First-principles data

Compound	Space group	Theory	Result
CePu2H8	Immm	r2SCAN	volume per atom 11 Å³/atom
HfVInC	P6_3mc	r2SCAN	ρλ along the worst axis 98.4 ×10⁻¹⁶ Ω m²
Cu4AgIn	F-43m	r2SCAN	first-neighbor distance r(Cu–Cu) 2.46 angstrom; nearest-neighbour bond length d(Cu–Ag) 2.89 angstrom; nearest-neighbour bond length d(Cu–In) 2.89 angstrom
Pt7ZnGe2	I4/mmm	r2SCAN	color coordinate L* 83; CIELAB red-green coordinate a* -1; CIELAB b* 2; chroma C* 2